Computed values

[transition-state theory on rev-vdW-DF2//r2SCAN+rVV10 (no better than guessing on published processes)] bare Si(100), with buckled dimers (p(2×2)) versus amorphous Si3N4 with 4.3 NH2 and 4.3 NH per nm², initial uptake of SiCl4 with no inhibitor, under 10 Pa of precursor (remark: this method missed its lab check on sticking probabilities; first steps on ideal surfaces, not a film's selectivity; one patch of a glass that a learned potential made; the limits are for a further step that takes 1 s or no time; the slab has a lower form; this approach missed its lab check on selectivity; uptake on Si3N4 may be too low; uptake on bare Si may be too low): lower limit of log10 of the uptake rate on bare Si over that on Si3N4 (600 °C) = -1.0, upper limit of log10 of the uptake rate on bare Si over that on Si3N4 (600 °C) = 0.3